Calculated properties

Formula; Symmetry; Functional; Result
CrIr3; Pm-3m; DFT-r2SCAN; "N(EF) with SOC 0.72 per eV per atom; cohesive energy per atom with spin-orbit coupling (SOC) 5.92 eV atom⁻¹"
Ba3GaSb; C2/m; r2SCAN+rVV10; N(EF) with SOC 0.18 per eV per atom
NbWMo4; Cmmm; DFT-r2SCAN; N(EF) with SOC 0.46 per eV per atom
CaY2CBi; P4/mmm; DFT-r2SCAN; N(EF) with SOC 0.42 per eV per atom
Tl3Cr2NpSe6; C2/m; r2SCAN+rVV10; N(EF) with SOC 0.35 per eV per atom
AuRhSe4; P2/m; DFT-r2SCAN; N(EF) with SOC 0.017 per eV per atom
Pt5Zn; C2/m; DFT-r2SCAN; "N(EF) with SOC 0.93 per eV per atom; cohesive energy per atom with spin-orbit coupling (SOC) 4.77 eV atom⁻¹"
HfZn4; Imma; DFT-r2SCAN; "N(EF) with SOC 0.41 per eV per atom; cohesive energy per atom with spin-orbit coupling (SOC) 2.56 eV atom⁻¹"